Simulation summary

r2SCAN+rVV10 gives the reaction C4H9S* + H2 → BuSH + H* at a full inhibitor layer of butanethiol (bound by BuSH → C4H9S* + H*; 5.1 per nm²) on bare C54-phase TiSi2(001) (slab cell with a surface area of 1.57 nm²) (remark: the slab has a lower form) a H–S separation at the saddle point for the bond that forms of 1.70 Å, a H-H distance at the transition state, for a bond that the reaction breaks of 0.92 Å, a dTS(S–Si) of the bond cleaved in the reaction of 3.23 Å, a dTS(S–Ti) of the bond cleaved in the reaction of 2.47 Å, a lower bound for the imaginary normal-mode frequency of the first-order saddle point of 266 cm-1 and a zero-point energy correction to the transition-state energy relative to the separated reactants of 0.05 eV.